crystal	space group	system	functional	remark	WF [eV]
V9Mo2	C2/m	(110) surface, 11.9 Å film	HISS	-	4.22
tetragonal SnY5Se4 (1 0 0)	I4/m, no. 87	4.6 Å film	DFT (PBEsol)	-	2.95
Ta2WMn	-	(100) film, about 9 Å thick ({110} on the underlying cubic axes), with Fe for the outermost Mn	HSE12s+SOC	-	4.81
tetragonal ZrY2As3 (0 0 1)	I4/mmm, no. 139	16.8 Å film	DFT-LDA	-	3.65
trigonal In2Se (0001)	P-3m1, no. 164	11.1 Å film	DFT-LDA	-	3.67
orthorhombic Mo2V (0 0 1)	Cmcm, no. 63	13.0 Å film	HSE06 hybrid DFT	-	4.56
orthorhombic In4IrCa (0 0 1)	Pmma, no. 51	22.3 Å film	r²SCAN+SOC	-	3.45
La3In2	Immm	(010) surface, 3.7 Å film	HSE06 hybrid DFT	-	3.81
hexagonal Sn2Al3ZnCa3 (10-10)	P-62m, no. 189	6.3 Å film	DFT-LDA	-	3.56
hexagonal SnAgNb4C2 (11-20)	P-6m2, no. 187	6.3 Å film	r2SCAN meta-GGA	-	3.71
VRh8	-	(100) film, about 8 Å thick ({110} on the underlying cubic axes)	r2SCAN meta-GGA	-	4.41
monoclinic Pb2RuSrO6 (0 0 1)	P21/c, no. 14	8.3 Å film	DFT (PBEsol)	-	3.95
Nb2HfGe	-	thin (001)-oriented layer, about 8 Å thick (on the ordered crystal's own axes), with Ta for the outermost Nb	HSE06 hybrid DFT	-	4.42
Mg3H4Si2O9	P31m	sheet, 2 layers	rVV10	doubtful	1.55
tetragonal Y2CaAs2 (1 0 0)	P4/mbm, no. 127	11.6 Å film	r2SCAN meta-GGA	-	3.56
Na6AsBi	P-6m2	(11-20) surface, 7.9 Å film	DFT (PBEsol)	-	3.51
tetragonal CrW (0 0 1)	P4/nmm, no. 129	12.0 Å film	DFT (PBEsol)	-	4.38
InAuZr	-	thin (10-10)-oriented layer, about 12 Å thick (on the ordered crystal's own axes), with Cu for the outermost Au	r2SCAN meta-GGA	-	3.75
SbSe2	-	Si dopant on a Sb site (Si_Sb) in a sheet, 1 in 12	r2SCAN meta-GGA	-	5.41
tetragonal ZnFeTa4 (1 0 1)	P4/mcc, no. 124	3.9 Å film	DFT (PBEsol)	-	4.27
tetragonal CaCs4F5 (0 0 1)	I4/m, no. 87	9.0 Å film	DFT-LDA	-	0.19
orthorhombic AgCo3Nb2 (0 1 0)	Ama2, no. 40	4.1 Å film	HSE06 hybrid DFT	doubtful	3.90
orthorhombic VTaGe (0 1 0)	Pnma, no. 62	3.4 Å film	r2SCAN meta-GGA	-	4.07
Mn3N2	-	thin (101)-oriented layer, about 11 Å thick, with Cd for the outermost Mn	vdW-DF-C09	-	3.73
tetragonal Pt3Ru (1 1 0)	P4/mmm, no. 123	7.7 Å film	HSE06 hybrid DFT	-	5.56
orthorhombic Cu3Au2 (1 1 0)	Immm, no. 71	8.6 Å film	SG4	-	4.88
TaMoS3Se	Pmc21	sheet, 2 layers	HSE06+D3(BJ)	doubtful	6.16
orthorhombic ZnPtHf (1 0 0)	Cmcm, no. 63	8.6 Å film	SG4	-	4.39
hexagonal NiCo5 (10-10)	P-62m, no. 189	3.7 Å film	HSE06 hybrid DFT	doubtful: the run may have ended in a false, metastable or unconverged electronic or spin state	4.04
monoclinic CoSe2 (1 0 0)	C2/m, no. 12	8.8 Å film	r2SCAN meta-GGA	-	5.27
rhombohedral Ni3Pd2Co2 (11-20)	R3m, no. 160	5.1 Å film	DFT (PBEsol)	-	4.68
AuSn3Sb	P21/c	(001) surface, 5.9 Å film	PBEsol+D3(BJ)	-	4.15